First-principles data

[HSE] Hf2GeO6 [P4_2/mnm]: static dielectric constant ε0 = 21
[r2SCANh] vanadium molybdenum oxide (V2Mo2O11) [P1]: static dielectric constant ε0 = 33
[r2SCAN+U, with HSE06's ε∞] VSbO3 [Pnma]: static dielectric constant ε0 = 32
[r2SCAN0] Na2Hf3O8 [P2_1/m]: static dielectric constant ε0 = 12
[HSEsol] CdSiP2 [Pna2_1]: static dielectric constant ε0 = 11
[r2SCAN+rVV10] InSb2S4Cl [C2/m]: static dielectric constant ε0 = 16
[r2SCAN+rVV10] Na3SnCl7 [Cm]: static dielectric constant ε0 = 5
[r2SCANh] mercury titanium oxide (HgTi2O5) [P-1]: static dielectric constant ε0 = 20
[r²SCAN] Sc2Si4O11 [C2]: static dielectric constant ε0 = 9
[r2SCANh] NdGeTaO6 [P312]: static dielectric constant ε0 = 20
[r2SCANh] SrCN2 [C2/m]: static dielectric constant ε0 = 7
[r²SCAN] SrAl2O7B2 [R32]: static dielectric constant ε0 = 5
[r2SCAN+U, with HSE06's ε∞] columbite-type V2NiO6: static dielectric constant ε0 = 24
[r2SCAN, with HSE06's ε∞] CaFe2O4-type Gd2BaO4: static dielectric constant ε0 = 20
[HSE] bismuth zinc titanium oxide (Bi2ZnTiO6) [R3]: static dielectric constant ε0 = 34
[HSEsol] fergusonite YNbO4 [C2/c]: static dielectric constant ε0 = 19